DFT results

Cs2RhCl2F4 in I4/mmm by r²SCAN => Curie Weiss temperature -0.37 K
Ba2CoRuO6 in I4/mmm by r²SCAN => Curie Weiss temperature -138 K
SrTi4O8 in P-1 by r2SCAN+U => Curie Weiss temperature -17 K
KCrTeO6 in P312 by r²SCAN => Curie Weiss temperature -14 K
Cs2MnBr4 in Pnma by r2SCAN+U+rVV10 => Curie Weiss temperature -4.6 K
Zr3CoIr in C2/m by r²SCAN => Curie Weiss temperature 90 K
BaIn2CrF8 in P-1 by r2SCAN+U => Curie Weiss temperature 1.8 K
fenaksite (KNaFeSi4O10) by r2SCAN+U => Curie Weiss temperature 7.9 K
K2Ni(CO3)2 in R-3m by r2SCAN+U => Curie Weiss temperature -57 K
Na4CoAuO5 in Cmcm by r2SCAN+U => Curie Weiss temperature -14 K
Ca2NiTe4O10Cl2 in P-1 by r2SCAN+U => Curie Weiss temperature -0.74 K
K2CoBr4 in P21/m by r2SCAN+U+rVV10 => Curie Weiss temperature -6.4 K
BaSrCoO4 in P21/m by r2SCAN+U => Curie Weiss temperature -45 K
NaFe3(PO4)3 in C2/c by r2SCAN+U => Curie Weiss temperature 312 K
NaTl2MoF6 in Fm-3m by r2SCAN+U => Curie Weiss temperature -0.65 K
RbFe(SO4)2 in P-3 by r2SCAN+U => Curie Weiss temperature -26 K
CoInGa2O6 in C2/c by r2SCAN+U => Curie Weiss temperature -20 K
RbLiReCl6 in P-31c by r2SCAN+rVV10 => Curie Weiss temperature -19 K
GdYAg2O4 in P-3m1 by r²SCAN => Curie Weiss temperature -29 K
NiInIO6 in P42nm by r²SCAN => Curie Weiss temperature -34 K
BiCrO4 in P21/c by r2SCAN+U+rVV10 (remark: Some of its fitted couplings may be false, so none of these values can be relied on) => Curie Weiss temperature 32 K
C10H10MnN8O6 in P-1 by r2SCAN+rVV10 => Curie Weiss temperature -0.31 K
SrFeF4 in C2/c by r2SCAN+U => Curie Weiss temperature -0.75 K
Mo3Cr3Ge2 in Pmm2 by r²SCAN => Curie Weiss temperature -1670 K